First-principles data

| formula | symmetry | system | functional | remark | result |
|---|---|---|---|---|---|
| bixbyite In2O3 | Ia-3 | Pd on In's site, on the In site with 6 O neighbours at a mean 2.18 Å, net spin 0 μB at charge +1 and 1 μB at charge 0 | DFT-HSE06 | the host also self-traps holes; such values missed their lab check | spectral width of the emission at T = 0 K (h⁺ capture, initial q = 0) 0.52 eV |
| beta-Ga2O3 | - | rhodium-on-gallium substitution, on Ga bonded to 6 O at 2.00 Å on average, magnetization 2 μB per cell at charge +2 and 1 μB per cell at charge +1 | DFT-HSE06 | such values missed their lab check | emission bandwidth at 0 K for electron capture by a center of charge +2 0.48 eV |
| 4H-CSi | - | carbon-on-silicon antisite defect complexed with a silicon-site vacancy, one Si(h) and one Si(k) site, total magnetic moment 2 μB in charge state 0 and 3 μB in charge state -1, metastable configuration for charge 0 | DFT-r2SCAN | may be a broken-symmetry spin state; the spin is unsure; such values missed their lab check | emission bandwidth at 0 K for electron capture by a center of charge 0 0.31 eV; spectral width of the emission at T = 0 K (h⁺ capture, initial q = -1) 0.31 eV |
| zinc-blende AsGa | F-43m | silver-on-gallium substitution, overall spin moment 2 μB when the defect charge is 0, 1 μB when it is -1 | DD-r²SCAN | such values missed their lab check | spectral width of the emission at T = 0 K (h⁺ capture, initial q = -1) 0.08 eV |